{"compound": "unmodified copper (100)", "system": "ordered monolayer of the amine C18H39N (R-NH2 → RNH2*, R = octadecyl), 4.51 molecules/nm², 2 per cell", "method": "rev-vdW-DF2", "remark": "not checked against measurements", "per-molecule reaction energy ΔE_r (from the uncoated surface and gaseous reactant, ΔE_r < 0 favorable) [eV]": -2.11, "reaction energy per unit area relative to the uncoated surface and gas-phase molecules (negative = favorable) [eV/nm²]": -9.5, "substrate work function before coating [eV]": 4.81}